Simulation summary

Calculations on a surface Mo atom (bonded to H and 10 Mo, and to C and Si of the adsorbate; 0.1 Å above the adsorbate-free surface's top heavy atom; one of 2 alike) beside the adsorbed product of the step SiHMe3 → SiMe3* + H* on bare Mo(110) (coverage 0.89 per nm²) with RPBE ΔSCF on r2SCAN+rVV10 geometries (remark: its lab check passed, but had no case like this; the product may have lower forms) yield a Mo 3d5/2 core-electron binding energy (CEBE) from E_F on a scale anchored to one measured line of 227.81 eV and a Mo 3d5/2 binding energy shift relative to the substrate peak of -0.09 eV.